Calculated properties

Experimentally, bulk Fe (phase not stated) has a band gap of 0 eV (a metal, no gap). At the DFT (PBE) level, the (112̄0) face of hcp Fe (#194) (slab thickness = 3.6 Å) (remark: doubtful) shows a theoretical E_gap of 0.00 eV.
According to r2SCAN+D3(BJ), the (112̄0) face of trigonal Mg₂SSe (#156) (slab thickness = 12.5 Å) has a theoretical E_gap of 3.62 eV.